Simulation summary

Q: What does DFT (PBE) give for a (100)-oriented slab of PdAg3 (~10 Å thick)?
A: The vacuum work function is 4.50 eV.

Q: What does r2SCAN meta-GGA give for the (010) face of orthorhombic TaNbP2 in Pmm2 (5.0 Å thick film)?
A: The average nearest-neighbour interatomic distance is 2.445 Å, the film thickness measured between the outermost atomic centers is 3.383 Å and the shortest interatomic distance d_min is 2.355 Å.

Q: What does MS2 give for the Al_Si defect (site 1 of 4) in rhombohedral Si4CGe3 in R3m (Al doping level: 25%)?
A: The density of states N(E) averaged over approximately EF ± 0.4 eV is 0.171 states/eV per atom.

Q: What does revPBE+D3 give for the (11-20) face of rhombohedral InGaZnO4 in R3m (5.0 Å thick film) (remark: doubtful: it includes the strain energy of another functional's geometry)?
A: The surface energy per unit area is 1.46 J/m².